Computed values

## electron-attachment-induced fragmentation of vapor-phase CoClBr into CoBr⁻ and neutral Cl
ωB97M-V//ωB97X-D3(BJ) results
remark: not checked against measurements; a ground state's spin is unsure
thermochemical threshold at 0 K: 2.72 eV